Calculations on AlB2-type TaB2 [P6/mmm, No. 191] ((0001) biaxial strain, ε = +0.75%) with DFT-PBE yield a minimum optical phonon frequency ω_min at the Γ point (imaginary modes negative) of 393.3 cm⁻¹. Calculations on HgBe3S3Se [P3m1] with PET-OMat-S (machine-learned potential) yield a single-crystal elastic constant C44 of 32.35 GPa, a ν (Hill average) of 0.278, a polycrystalline P-wave velocity of 5.054 km/s, an aggregate shear-wave velocity VS of 2.804 km/s and a θD from the mean sound velocity of 357.5 K. With CHGNet 0.3.0 (machine-learned potential), we obtain for Co2Si-type Ni2Ge ((010) biaxial strain, ε = -1.5%) a mean atomic volume of 11.8 Å3/atom. Calculations on CdI2-type FeI2 with DFT-PBEsol yield a DOS within ~0.4 eV of EF of 1.040 states/eV per atom and a maximum local spin moment of 3.271 μ_B. When FeI2 (P-3m1) is measured, the ordered moment is 3.7 μB (CdI2 type, for Fe).